Crystal, Symmetry, System, Theory, Result
α-germanium, -, In–As defect pair (InGe–AsGe), DFT-r2SCAN, lowest energy found relative to the nearest-neighbour configuration for defects 4.01 Å apart in charge state 0 0.38 eV; lowest energy found relative to the nearest-neighbour configuration for defects 4.71 Å apart in charge state 0 0.44 eV; lowest energy found relative to the nearest-neighbour configuration for defects 5.68 Å apart in charge state 0 0.46 eV
MnPd2, Pnma, "(100) surface, ending in MnPd over Pd", DFT-r2SCAN, specific surface energy 1.84 J m⁻²